First-principles data

Calculations on layered hexagonal phase of AlN containing calcium at 16.7% and hafnium at 16.7% of the cation sites, constrained to stay flat (ε_xx = ε_yy = +1% referred to the wurtzite phase's (0001) plane, one SQS realization, Al32Ca8Hf8N48) with r²SCAN+rVV10 yield a Q_Bader(Al), mean of 2.50 e, a Q_Bader(Ca), mean of 1.38 e, a Q_Bader(Hf), mean of 2.32 e and a Q_Bader(N), mean of -2.29 e.